First-principles data

| formula | symmetry | functional | polycrystalline longitudinal elastic wave velocity v$_{l}$ [km s⁻¹] | transverse sound velocity v$_{t}$ of the polycrystalline aggregate [km s⁻¹] | Debye temperature (elastic) [K] |
|---|---|---|---|---|---|
| MgCdSi$_{2}$SbP$_{3}$ | P1, triclinic | GGA-PBEsol | 5.422 | 2.878 | 338.2 |
| Sc6AlGaN2 | Fm-3m | GGA-PBEsol | 7.816 | 4.845 | 624.6 |
| Ga$_{5}$Al$_{3}$Sb$_{7}$As | Pm, monoclinic | PET-OMAD-S (machine-learned potential) | 4.202 | 2.377 | 259.2 |
| LiNi$_{2}$AsP | Cmcm, orthorhombic | r²SCAN | 5.203 | 2.391 | 333.5 |